When BaPd<sub>3</sub>Sn [Imma] is calculated with r²SCAN, the formation enthalpy is -0.63 eV/atom.
We ran r²SCAN on Dy<sub>2</sub>Pt<sub>3</sub>Si<sub>5</sub> [Ibam] and found that its G is 68 GPa and its Young's modulus is 178 GPa.
When TlTaS3 [Pnma] is calculated with r2SCAN+rVV10, the formation enthalpy is -0.96 eV/atom.
We ran r²SCAN on Ag<sub>2</sub>GaBO<sub>4</sub> [I-4] and found that its equilibrium crystal shape (ECS) elongation is 1.08, its Wulff shape flatness is 1, its surface area fraction of the dominant form on the equilibrium crystal shape is 100 %, its weighted surface energy of the Wulff shape is 0.59 J m⁻², its 5 nm particle formation energy is -1.418 eV/atom and its sphericity of the Wulff shape is 0.84.